{"compound": "triclinic RbSbSeS", "space_group": "P-1", "method": "r²SCAN+rVV10 shifted to the HSE06 gap", "index of refraction at 22° to the b-axis for a wavelength of 589 nm": 2.22, "refractive index for 589 nm light polarised at an angle of 24° to the a-axis": 2.65, "refractive index (589 nm, 14° from c)": 3.18}
{"compound": "RbAgMnCl5", "space_group": "C2/c", "method": "r²SCAN+U+rVV10 shifted to the HSE06 gap", "refractive index along the c axis at 589 nm": 0.37, "refractive index for 589 nm light polarised parallel to the b-axis": 1.52, "refractive index at 589 nm normal to the bc plane": 1.82}